Computed values

Crystal	Theory	Formation energy [eV/atom]	measured
cubic AlSb	PET-OMat (a learned potential that was trained on PBE), at its own relaxed structure and not DFT's	-0.15	formation enthalpy -50.2 kJ/mol (zincblende, 300 K)